Calculated properties

We ran r2SCAN+rVV10 on EtSH adsorbed on hydroxylated monoclinic HfO2(-111), with 2.3 terminal OH and 2.3 bridging OH per nm² (coverage 0.76 per nm², intact) and found that its surface deformation energy is 0.17 eV, its distortion energy of the adsorbate, E_dist,ads is 0.04 eV, its interaction term of the adsorption energy, with adsorbate and surface in their deformed geometries is -1.33 eV and its E_ads,nl (nonlocal dispersion part of the adsorption energy) is -0.34 eV.